{"compound": "TaNbAsP3", "space_group": "Cm", "method": "PBEsol", "lowest ω_opt(Γ) (< 0 if imaginary) [cm⁻¹]": 146.0}
{"compound": "CuHg2InSe4", "space_group": "I-42m, tetragonal", "method": "BLYP+D3(BJ)", "lowest ω_opt(Γ) (< 0 if imaginary) [cm⁻¹]": 17.05}